{"formula": "Pd5PbSb", "sg": "P4/mmm", "xc": "DFT-r2SCAN", "electrons per atom (filled shells, Sb 5s)": 1.5, "band centre from the Fermi level (filled shells, Sb 5s) [eV]": -10.69, "electrons per atom (filled shells, Sb 5p)": 3.3, "band centre from the Fermi level (filled shells, Sb 5p) [eV]": -4.47}
{"formula": "Pb9O4Br10", "sg": "P4/n", "xc": "r2SCAN+rVV10", "electrons per atom (filled shells, Pb 6s)": 1.9, "band centre from the valence band top (filled shells, Pb 6s) [eV]": -5.89, "electrons per atom (filled shells, Pb 6p)": 1.1, "band centre from the valence band top (filled shells, Pb 6p) [eV]": -2.29, "electrons per atom (filled shells, O 2p)": 4.9, "band centre from the valence band top (filled shells, O 2p) [eV]": -2.04}
{"formula": "Cu5AlGe", "sg": "P4/mmm", "xc": "DFT-r2SCAN", "electrons per atom (filled shells, Cu 3d)": 9.7, "band centre from the Fermi level (filled shells, Cu 3d) [eV]": -3.50, "electrons per atom (filled shells, Al 3p)": 2.9, "band centre from the Fermi level (filled shells, Al 3p) [eV]": -3.72, "electrons per atom (filled shells, Ge 4s)": 1.6, "band centre from the Fermi level (filled shells, Ge 4s) [eV]": -9.39}
{"formula": "V4NiAuC2", "sg": "P-6m2", "xc": "DFT-r2SCAN", "electrons per atom (filled shells, V 3d)": 3.9, "band centre from the Fermi level (filled shells, V 3d) [eV]": -2.61, "electrons per atom (filled shells, Ni 3d)": 8.8, "band centre from the Fermi level (filled shells, Ni 3d) [eV]": -2.02, "electrons per atom (filled shells, Au 5d)": 9.6, "band centre from the Fermi level (filled shells, Au 5d) [eV]": -5.07}
{"formula": "LaCuZr2N4", "sg": "Cmcm", "xc": "DFT-r2SCAN", "electrons per atom (filled shells, La 5d)": 1.5, "band centre from the valence band top (filled shells, La 5d) [eV]": -3.32, "electrons per atom (filled shells, La 4f)": 0.3, "band centre from the valence band top (filled shells, La 4f) [eV]": -2.14, "electrons per atom (filled shells, Cu 3d)": 9.4, "band centre from the valence band top (filled shells, Cu 3d) [eV]": -2.96}
{"formula": "Ta4AuGaC2", "sg": "P-6m2", "xc": "DFT-r2SCAN", "electrons per atom (filled shells, Ta 5d)": 3.9, "band centre from the Fermi level (filled shells, Ta 5d) [eV]": -3.68, "electrons per atom (filled shells, Au 5d)": 9.5, "band centre from the Fermi level (filled shells, Au 5d) [eV]": -5.06, "electrons per atom (filled shells, Ga 4s)": 1.1, "band centre from the Fermi level (filled shells, Ga 4s) [eV]": -6.96}
{"formula": "Y4RuPd2", "sg": "R-3m", "xc": "DFT-r2SCAN", "electrons per atom (filled shells, Y 4d)": 2.0, "band centre from the Fermi level (filled shells, Y 4d) [eV]": -2.02, "electrons per atom (filled shells, Ru 4d)": 7.6, "band centre from the Fermi level (filled shells, Ru 4d) [eV]": -1.68, "electrons per atom (filled shells, Pd 4d)": 9.2, "band centre from the Fermi level (filled shells, Pd 4d) [eV]": -3.62}
{"formula": "CsCl-type AuZn", "xc": "DFT-r2SCAN", "electrons per atom (filled shells, Au 5d)": 9.8, "band centre from the Fermi level (filled shells, Au 5d) [eV]": -5.15, "electrons per atom (filled shells, Zn 3d)": 10, "band centre from the Fermi level (filled shells, Zn 3d) [eV]": -7.93}